DFT results

* Rh(CO)$_2$* → Rh(CO)* + CO* on the Al/Rh-terminated RhAl(110) surface with 11.9 preadsorbed Al atoms/nm², 1.01 nm² surface supercell: harmonic transition-state theory on rev-vdW-DF2 (remark: this method missed its lab check on clean surfaces' barriers; the barrier may be too high, as the path starts above the reactants' lowest state) lg(k$_{fwd}$/s⁻¹) at 200 °C 6.3, lg(k$_{fwd}$/s⁻¹) at 300 °C 7.3, lg(k$_{fwd}$/s⁻¹) at 400 °C 8.1
* the reaction Rh(hfac)(CO)2* + O* → Rh(CO)2* + CF3C(O)2CHC(CF3)O* on Rh(211) precovered with 5.6 O per nm², 1.78 nm² cell, hfac: hexafluoroacetylacetonate: harmonic transition-state theory on optB88-vdW//rev-vdW-DF2 (remark: the same calculation in rev-vdW-DF2 missed its lab check on clean surfaces' barriers; the layer rearranges into a higher form than its reference, and a lower one may exist; the barrier may be too low, as DFT didn't follow the whole path; DFT didn't follow the whole path; may be too fast, as any rise to the separated fragments isn't counted) lg(k$_f$/s⁻¹) at 200 °C, site-normalised, unit coverages 0.5, lg(k$_f$/s⁻¹) at 300 °C, site-normalised, unit coverages 2.5, lg(k$_f$/s⁻¹) at 400 °C, site-normalised, unit coverages 4.0
* reaction Cu(hfac)(vtms)* + H* → Cu(vtms)* + Hhfac* on Cu(111), Hhfac: hexafluoroacetylacetone (enol), hfac: hexafluoroacetylacetonate, vtms: vinyltrimethylsilane, SiC5H12: harmonic transition-state theory on RPBE//rev-vdW-DF2 (remark: the saddle is only one stage's, and another may be higher; DFT didn't follow the whole path) lg(k$_f$/s⁻¹) at 200 °C, site-normalised, unit coverages 5.5, lg(k$_f$/s⁻¹) at 300 °C, site-normalised, unit coverages 6.9, lg(k$_f$/s⁻¹) at 400 °C, site-normalised, unit coverages 7.9, log10 of the reverse rate constant in s⁻¹ at 300 °C, per site at unit coverages 4.3
* reaction Ni(CH2CHCH2)(Cp)* → Ni(Cp)* + CH2CHCH2* on Ni/Si-terminated NiSi(111) precovered with 4.3 I per nm², 1.16 nm² surface supercell: harmonic transition-state theory on r2SCAN+rVV10//rev-vdW-DF2 (remark: the same calculation in rev-vdW-DF2 missed its lab check on clean surfaces' barriers; the layer rearranges into a higher form than its reference, and a lower one may exist; may be too fast, as any rise to the separated fragments isn't counted) lg(k$_{fwd}$/s⁻¹) at 200 °C 2.2, lg(k$_{fwd}$/s⁻¹) at 300 °C 4.1, lg(k$_{fwd}$/s⁻¹) at 400 °C 5.5